Calculated properties

* Ta3Mn3Sb2 [Pmm2]: DFT (PBE) mean density of states in a window of roughly ±0.4 eV centred on EF 0.760 states/eV per atom, spin polarisation in the vicinity of the Fermi level 16.12 %, maximum spin magnetic moment on a single atom 2.375 Bohr magnetons
* L10 AuCu(110) surface, 8.2 Å thick layer: PET-OMAD-S (machine-learned potential) E_surf 1.42 J m⁻²
* ordered In0.5Ga0.5Se [P4/mmm]: DFT (PBEsol) lattice constant a 3.994 angstrom, c 5.626 angstrom
* rhombohedral Sb [R-3m], (11-20) surface, 8.8 Å film: DFT (PBE) (remark: doubtful) mean density of states in a window of roughly ±0.2 eV centred on EF 0.206 states/eV per atom
* Heusler VMn2Al [Fm-3m], Ge at the Al position (Ge_Al), 1/8 substitution: DFT (PBE) (remark: doubtful) substitutional energy 0.11 eV
* δ2-molybdenum mononitride(10-10) surface, 10.0 Å thick layer: DFT (PBE) work function Φ 3.75 eV; vs experimental value: MoN (phase not stated): work function 5.33 eV (capacitor top electrode material)
* Sc2CSe [R3m], neutral C-site vacancy (V_C), 28-atom supercell: DFT (PBE) total magnetic moment per cell 2 Bohr magnetons, maximum spin magnetic moment on a single atom 0.290 Bohr magnetons
* 4H-SnS2 [P63mc], N substituting for S (site 1 of 2), 1 in 16: MACE-MPA-0+D3(BJ) (machine-learned potential) substitutional energy 2.72 eV